Calculated properties

Crystal & Symmetry & System & Theory & Remark & Result \\
\hline
Hf3ZrC2Te2 & P3m1 & - & SCAN & - & DOS within ~0.4 eV of EF 0.229 states/eV per atom \\
Sr2IrGe & R3m & Ni atom occupying an Ir lattice site, dopant: Ni, 14.3% & vdW-DF2 & - & DOS within ~0.4 eV of EF 0.765 states/eV per atom \\
Nb2WCN2 & P-6m2 & neutral vacancy on the C sublattice, 24-atom host supercell & PBEsol+DMFT & - & largest lasting magnetic moment of any d shell in the paramagnetic regime 0.061 Bohr magnetons; largest instantaneous d-shell moment m_inst 1.635 Bohr magnetons \\
AgAsS & Pnma & (001) surface, film thickness 14.8 Å & LAK & doubtful: it includes the strain energy of another functional's geometry & γ_surf 0.8 J/m2 \\
Ga3BNAs3 & P1 & neutral H interstitial, 32-atom cell & LDA & - & DOS within ~0.4 eV of EF 0.117 states/eV per atom \\
Hf2TiRu2NiGa2Al & Pm & - & PBEsol & - & DOS within ~0.4 eV of EF 0.576 states/eV per atom; enthalpy of mixing ΔH_mix from the Amm2 end members Ti3Ru2NiGa2Al and Hf3Ru2NiGa2Al 11.09 meV atom⁻¹ \\
NbTi3O8 & Cm & neutral vacancy on the O sublattice (site 6 of 8), 36-atom host supercell & PBEsol+DMFT & - & largest lasting magnetic moment of any d shell in the paramagnetic regime 0.179 Bohr magnetons; largest instantaneous d-shell moment m_inst 1.436 Bohr magnetons \\
Ti6AlSnC2 & Fm-3m & - & RPA@r²SCAN & - & enthalpy of mixing ΔH_mix from the Pm-3m end members Ti3AlC and Ti3SnC -3.408 meV atom⁻¹ \\
RbScTl2Cl6 & R3 & Ni atom occupying a Tl lattice site (site 1 of 2), 1 of 6 replaced & HSE06 & - & calculated E_LUMO − E_HOMO 2.803 eV; net μ_spin per cell 1 Bohr magnetons; maximum local spin moment 0.962 Bohr magnetons \\
LaRhAl2 & - & (001) film, about 11 Å thick (on the ordered crystal's own axes) & PBEsol & - & electron work function 3.9 eV \\
TaIrZn2 & I-4m2 & neutral Ir antisite on the Zn site (site 2 of 2), vs. pure elements, 32 atoms/cell & LDA & doubtful: it includes the strain energy of another functional's geometry & defect formation energy -0.4 eV \\
Li4CuNBr2 & Immm & (100) surface, film thickness 5.5 Å & PBEsol & - & γ_surf 0.9 J/m2 \\
ZnWO4 & P2/c & Pd substituting for Zn, 1 in 4 & PBEsol & - & net μ_spin per cell 2 Bohr magnetons; maximum local spin moment 1.144 Bohr magnetons \\
LaRhPdSi2 & I-4m2 & - & SevenNet-l3i5 (machine-learned potential) & - & bulk modulus K 124 GPa \\
Zr2TiSe3Te3 & P3m1 & P atom occupying a Se lattice site (site 3 of 3), 1 of 12 replaced & rVV10 & - & DOS within ~0.4 eV of EF 0.325 states/eV per atom \\
RbKCu2H4 & F-43m & - & AM05 & doubtful: the cell's symmetry or starting geometry may have kept it from a lower structure & isotropic shear modulus μ (Hill approximation) 22.61 GPa; polycrystalline Young's modulus (Hill) 56.67 GPa \\
CsLiCd3O4 & Cm & - & MACE-MPA-0 (machine-learned potential) & - & isotropic shear modulus μ (Hill approximation) 23.65 GPa; polycrystalline Young's modulus (Hill) 62.53 GPa; Poisson's ratio νH in the Hill approximation 0.322; polycrystalline P-wave velocity 3.910 km/s; transverse wave speed cT in a polycrystalline solid 2.004 km/s; elastic-constant Debye temperature TD 260.2 K \\
Pb2CdS2Se & I4/mmm & - & LDA & - & C33 148.4 GPa; C44 15.90 GPa; Poisson's ratio νH in the Hill approximation 0.302 \\
Cd3ZnS2Te2 & P3m1 & - & PBEsol & - & isotropic shear modulus μ (Hill approximation) 16.29 GPa; polycrystalline Young's modulus (Hill) 44.20 GPa; C11 74.30 GPa; C12 41.55 GPa; C13 35.32 GPa; C33 90.11 GPa \\
Ba2CuZn & Amm2 & (110) surface, film thickness 9.8 Å & r2SCAN & - & DOS within ~0.2 eV of EF 0.947 states/eV per atom \\
CsTl4I5 & Immm & (010) surface, film thickness 10.6 Å & PBEsol & - & ionization energy 5.1 eV \\
BaPdNiGa & R3m & - & PBEsol+DMFT & - & largest lasting magnetic moment of any d shell in the paramagnetic regime 0.067 Bohr magnetons; largest instantaneous d-shell moment m_inst 0.957 Bohr magnetons; m*/m_band 1.190 \\
Na4H4Cl5F3 & Cm & - & r2SCAN & - & enthalpy of mixing ΔH_mix from the Pnnm end members NaHF2 and NaHCl2 23.79 meV atom⁻¹ \\
monoclinic VTe2 & - & - & MACE-MPA-0 (machine-learned potential) & doubtful: it includes the strain energy of another functional's geometry & E_form -0.3 eV/atom \\